First-principles data

| formula | space group | case | functional | remark | volume [Å³/atom] |
|---|---|---|---|---|---|
| SbSe<sub>4</sub>Y | P-1 | pressure: 0.5 GPa | HSE06+D3(BJ) | - | 26.7 |
| AgBSSe | Cc | - | hybrid DFT (HSE06) | doubtful: it relaxed to a cell whose proportions differ from the given one's by over 8% | 23.4 |
| CdMg<sub>3</sub>Zn | Imm2 | pressure: 0.5 GPa | DFT (r2SCAN) | - | 20.6 |
| FePdPtTa | I-4m2 | - | PET-OMat-S (machine-learned potential) | - | 14.9 |